Computed values

Task: estimate the r2SCAN+rVV10 result for CsSr2GdTe4 (space group I4/mmm).
Answer: magnetic moment 0.00 μB/atom

Q: What does GGA-PBE give for L10 IrNb?
A: The magnetic moment is 0.00 μB/atom.

Task: estimate the r2SCAN meta-GGA result for CoTi4C3 (space group P6_3/mmc, No. 194).
Answer: magnetic moment 0.09 μB/atom

Q: What does r2SCAN+U give for FeCoNaO3 (space group Cc, No. 9)?
A: The magnetic moment is 0.00 μB/atom.

Q: What does r2SCAN+U give for BeV2O6 (space group P-1)?
A: The magnetic moment is 0.00 μB/atom.

Task: estimate the r2SCAN+U result for scheelite-type VLuO4.
Answer: magnetic moment 0.00 μB/atom

Q: What does GGA-PBE give for Eu2H2Se (space group P-3m1, No. 164)?
A: The magnetic moment is 2.80 μB/atom.

Task: estimate the r2SCAN meta-GGA result for PtCu3O4 (space group P2/c, No. 13).
Answer: magnetic moment 0.00 μB/atom

Task: estimate the r2SCAN meta-GGA result for YNaF4 (space group P1, No. 1).
Answer: magnetic moment 0.00 μB/atom

Q: What does r2SCAN meta-GGA give for NiFe3Ti2 (space group P6_3/mmc, No. 194)?
A: The magnetic moment is 0.83 μB/atom.

Q: What does r2SCAN+D4 give for IrXeF7 (space group P1, No. 1) (remark: the magnetic order is undecided)?
A: The magnetic moment is 0.22 μB/atom.

Task: estimate the r2SCAN meta-GGA result for Li2CuC3N3 (space group Cm, No. 8).
Answer: magnetic moment 0.00 μB/atom

Task: estimate the r2SCAN+U result for K2HgMnCl6 (space group I4/m).
Answer: magnetic moment 0.00 μB/atom

Q: What does r2SCAN meta-GGA give for Ni4Np3Ge4 (space group Immm, No. 71) (remark: the magnetic order is undecided)?
A: The magnetic moment is 1.06 μB/atom.

Q: What does HSE06 hybrid DFT give for Be2BCN (space group R3m)?
A: The magnetic moment is 0.00 μB/atom.

Q: What does r2SCAN+U give for V2Al3Li5O10 (space group C2/m, No. 12)?
A: The magnetic moment is 0.00 μB/atom.